First-principles data

We ran transition-state theory on rev-vdW-DF2//r2SCAN+rVV10 on the reaction GeCl2(g) + Cl* → GeCl3* (insertion in a surface bond) at a surface Si atom on Si(110)-Cl surface (1.25 nm² cell) (remark: not checked against measurements; includes the strain of a crowded layer) and found that its log10 of the number of barrier crossings per second per free site from the gas at 1 Torr, 400 °C is -10.8, its log10 of the number of barrier crossings per second per free site from the gas at 1 Torr, 600 °C is -8.0, its log10 of the number of barrier crossings per second per free site from the gas at 1 Torr, 800 °C is -6.2, its log10 of the number of barrier crossings per second per free site from the gas at 1 Torr, 1000 °C is -5.0, its log₁₀ of the first-order rate constant for reaction from the adsorbed state, in s⁻¹, at 400 °C is -2.5 and its log₁₀ of the first-order rate constant for reaction from the adsorbed state, in s⁻¹, at 600 °C is 0.8.